Simulation summary

- Mg<sub>5</sub>S<sub>4</sub>Te (R-3m, #166): DFT-LDA volume per atom 18.9 Å³ per atom
- BaF<sub>4</sub>Sr (P4/mmm, #123), +2% biaxial strain in the (100) plane: GW (G0W0 from PBE) theoretical electronic band gap 9.35 eV
- ClCuPRu (Pmm2, #25): PBE+D3(BJ) volume per atom 17.8 Å³ per atom
- CoInO<sub>3</sub> (Pm-3m, #221): SevenNet-l3i5 (machine-learned potential) (remark: without LO-TO splitting) highest-frequency Γ mode without LO–TO splitting 631 cm⁻¹